DFT results

crystal  system  theory  interatomic distance R(Hf-F) of the cleaving bond [Å]  order of the breaking hafnium-fluorine bond from Mayer analysis  interatomic distance R(H-I) of the cleaving bond [Å]  order of the breaking hydrogen-iodine bond from Mayer analysis  bond-forming Hf···I distance [Å]  Mayer bond order (MBO) of the Hf–I bond being formed
HfF4 + HI → HfF3I + HF protolysis transition state in the gas phase  on the singlet surface  ωB97X-D3(BJ)  2.08  0.58  1.79  0.63  2.99  0.47